HISS predicts that a Si dangling bond (backed by two Si and one Ge) with P in place of the Si near the interface of SiO2 on Si0.5Ge0.5(001) strained to Si (0.8 Å into the Si0.5Ge0.5 from interface 2) (remark: one site in one model; shallow levels aren't counted) has a stable charge state q for E_F anywhere in the Si0.5Ge0.5 band gap of 0.00 e.